Crystal  Case  Functional  Remark  Bader charge of Mo (ground state) [e]  Bader charge of Mo (with the core hole, counting its charge) [e]
bare Mo(110)  surface Mo atom (bonded to H and 10 Mo; level with the adsorbate-free surface's top heavy atom) beside reacted AlHMe2 (split into CH3Al (on Mo), H (on Mo) and CH3 (on Mo)), coverage 0.89 per nm²  r2SCAN on r2SCAN+rVV10 geometries  other products may be lower  0.08  -0.35